Calculated properties

1. orthorhombic ordered Nb0.5Ta0.5Si2 in Amm2: SevenNet-l3i5 (machine-learned potential) lowest optical phonon at the zone centre (negative if imaginary) 87.53 cm⁻¹
2. rhombohedral ordered Sn0.5Ge0.5Se in R3m: PET-OMAD-S (machine-learned potential) lowest optical phonon at the zone centre (negative if imaginary) 40.02 cm⁻¹
3. orthorhombic TiSn3O8 in Immm: PET-MAD-S 1.6 (machine-learned potential) lowest optical phonon at the zone centre (negative if imaginary) 102.0 cm⁻¹
4. orthorhombic CsCdI2Br in Pmmm, +1.2% uniaxial deformation along [010]: DFT-PBEsol lowest optical phonon at the zone centre (negative if imaginary) 25.22 cm⁻¹, mean electronic relative permittivity 4.560
5. trigonal MoSiC2 in P3m1: DFT (LDA) lowest optical phonon at the zone centre (negative if imaginary) 159.0 cm⁻¹
6. half-Heusler TbNiSb: DFT-PBEsol lowest optical phonon at the zone centre (negative if imaginary) 163.1 cm⁻¹
7. rhombohedral ordered Sc0.5In0.5N in R-3m: SevenNet-l3i5 (machine-learned potential) lowest optical phonon at the zone centre (negative if imaginary) 96.92 cm⁻¹
8. hexagonal close-packed rubidium: MACE-MPA-0 (machine-learned potential) lowest optical phonon at the zone centre (negative if imaginary) 13.16 cm⁻¹
9. orthorhombic NaLuTi2O6 in Amm2: MACE-MPA-0 (machine-learned potential) lowest optical phonon at the zone centre (negative if imaginary) 28.87 cm⁻¹
10. molybdenum diselenide (MoSe2), 2D slab: PET-OMat-S (machine-learned potential) lowest optical phonon at the zone centre (negative if imaginary) 162.1 cm⁻¹
11. GaTe, sheet: MS2 lowest optical phonon at the zone centre (negative if imaginary) 44.57 cm⁻¹
12. tetragonal BaLaScO4 in I4mm: SevenNet-0+D3(BJ) (machine-learned potential) lowest optical phonon at the zone centre (negative if imaginary) -96.93 cm⁻¹
13. tetragonal Li6O2ClBr in P4/mmm: MACE-MPA-0 (machine-learned potential) lowest optical phonon at the zone centre (negative if imaginary) 100.2 cm⁻¹
14. B20 cobalt monosilicide, -1% uniaxial deformation along [001]: MACE-MPA-0 (machine-learned potential) lowest optical phonon at the zone centre (negative if imaginary) 178.1 cm⁻¹
15. tetragonal InLiO in P4/mmm, -2.25% (001) biaxial strain, out-of-plane dimension fixed: SevenNet-l3i5 (machine-learned potential) lowest optical phonon at the zone centre (negative if imaginary) 123.3 cm⁻¹
16. rhombohedral Rb2Sn2O3 in R-3m, constrained to the K2Sn2O3 lattice: DFT-PBE lowest optical phonon at the zone centre (negative if imaginary) 54.79 cm⁻¹
17. double perovskite Sr2VMoO6: DFT-PBEsol (remark: not the ground state; doubtful) lowest optical phonon at the zone centre (negative if imaginary) 85.29 cm⁻¹
18. orthorhombic ordered Ta1.5Nb0.5O5 in Amm2, at p = 1.5 GPa: DFT-PBEsol lowest optical phonon at the zone centre (negative if imaginary) 45.15 cm⁻¹
19. trigonal ordered Mg0.25Zn0.75S in P3m1, -0.75% isotropic strain within the (0001) plane: r2SCAN+D3(BJ) lowest optical phonon at the zone centre (negative if imaginary) 52.06 cm⁻¹
20. indium(III) telluride (In2Te3), 2D slab: DFT-PBE lowest optical phonon at the zone centre (negative if imaginary) -61.13 cm⁻¹
21. trigonal AgSbBr4 in P3m1: PBE+D3(BJ) lowest optical phonon at the zone centre (negative if imaginary) 21.38 cm⁻¹
22. tetragonal WGeSi in I4mm: PET-OMat-S (machine-learned potential) lowest optical phonon at the zone centre (negative if imaginary) 173.2 cm⁻¹
23. trigonal HfSSe in P3m1: PBE+D3(BJ) lowest optical phonon at the zone centre (negative if imaginary) 108.2 cm⁻¹
24. platinum diselenide (PtSe2), 2D slab, biaxially strained in plane by -1%: SevenNet-0 (machine-learned potential) lowest optical phonon at the zone centre (negative if imaginary) 110.8 cm⁻¹
25. anti-Ruddlesden–Popper Ca4As2O, +1% uniaxial deformation along [001]: MACE-MPA-0 (machine-learned potential) lowest optical phonon at the zone centre (negative if imaginary) 68.28 cm⁻¹
26. rutile tin dioxide, +1.5% isotropic strain within the (001) plane: rigid-ion Morse (force field) lowest optical phonon at the zone centre (negative if imaginary) 168.5 cm⁻¹
27. rhombohedral PbZnSeTe in R3m: PBE+D3(BJ) lowest optical phonon at the zone centre (negative if imaginary) 22.68 cm⁻¹
28. Hf2Ti2VN5 in C2/m: MACE-MPA-0 (machine-learned potential) lowest optical phonon at the zone centre (negative if imaginary) 106.8 cm⁻¹
29. rhombohedral VFeO3 in R32: SevenNet-l3i5 (machine-learned potential) lowest optical phonon at the zone centre (negative if imaginary) -208.5 cm⁻¹
30. cubic ordered HgTe0.25Se0.75 in P-43m: DFT-PBEsol lowest optical phonon at the zone centre (negative if imaginary) 13.39 cm⁻¹
31. HfSi5N8 in I-4: PET-MAD-S 1.6 (machine-learned potential) lowest optical phonon at the zone centre (negative if imaginary) 97.23 cm⁻¹
32. tetragonal SrNi2As2 in I4/mmm: PET-MAD-S 1.6 (machine-learned potential) lowest optical phonon at the zone centre (negative if imaginary) 10.62 cm⁻¹